DFT results

crystal; symmetry; system; method; remark; result
Ti4NbCo5; P4/mmm; -; r²SCAN; doubtful; formation energy -0.37 eV/atom
La2Zn6Ge3; P-62m; (10-10) surface, 6.6 Å thick layer; r2SCAN+SOC; -; work function 3.24 eV
ScInO; R-3m; -; GGA-PBEsol; -; formation energy -2.10 eV/atom
Pd3PtZnCd; I4/mmm; -; LDA; -; calculated band gap 0.00 eV
Sc3CoCu2; Cmmm; W_Sc center (8-fold site), 16.7% W-doped; HSE12; -; "density of states within about 0.4 eV of the Fermi level 0.365 states/eV per atom; spin polarisation near the Fermi level 7.72 %; net spin moment of the cell 1.664 μB; largest spin moment on one atom 1.780 μB"
Ba4SiGeTe8; Pm; -; HSE; -; formation energy -1.23 eV/atom
Y2AgGa9; P4/mmm; neutral v_Y center, supercell of 24 atoms; rMS-RPBEl; -; density of states within about 0.4 eV of the Fermi level 0.367 states/eV per atom
ordered Sn0.6Ge0.4; F222; Sb_Sn center (site 2 of 3), substitution level 1/18; SOGGA; -; density of states within about 0.4 eV of the Fermi level 0.191 states/eV per atom